First-principles data

We ran r2SCAN+rVV10 on a (0001) slab of trigonal Ti3LiTe6 (P-3m1, No. 164) and found that its specific surface energy is 0.19 J m⁻².
We ran r2SCAN on a (2 1 2) slab of tetragonal Y2NF3 (P4_2/mcm, No. 132) and found that its specific surface energy is 0.87 J m⁻².
We ran r2SCAN+rVV10 on a (1 1 1) slab of triclinic CdNa4O3 (P-1, No. 2) and found that its specific surface energy is 0.63 J m⁻².
We ran r2SCAN on a (1 0 0) slab of tetragonal Ag2BaSe2 (I4_1/amd, No. 141) (remark: may be polar) and found that its specific surface energy is 0.45 J m⁻².
We ran r2SCAN on a (1 1 0) slab of tetragonal BeMn2 (I4/mcm, No. 140) and found that its specific surface energy is 2.34 J m⁻².
We ran r2SCAN on a (1 0 7) slab of tetragonal AgPd4Ni2 (I4/mmm, No. 139) and found that its specific surface energy is 1.42 J m⁻².
When the (010) surface of B2O3 (Cc) is calculated with r2SCAN, the specific surface energy is 0.82 J m⁻². In the lab, B2O3 (phase not stated) shows a mean surface energy of 0.096 J/m² (solid).
When a (1 1 1) slab of B20 MnSi is calculated with r2SCAN, the specific surface energy is 2.07 J m⁻².
When a (2 1 1) slab of cubic CoH (Fm-3m, No. 225) is calculated with r2SCAN (remark: may be polar), the specific surface energy is 1.84 J m⁻².
We ran r2SCAN on a (1 0 3) slab of tetragonal CoCrLaSi2 (P4/nmm, No. 129) and found that its specific surface energy is 1.36 J m⁻².
When a (0 1 1) slab of orthorhombic ScLiO2 (Pnma, No. 62) is calculated with r2SCAN, the specific surface energy is 1.23 J m⁻².
When a (0 1 0) slab of orthorhombic WTa3 (Immm, No. 71) is calculated with r2SCAN, the specific surface energy is 2.82 J m⁻².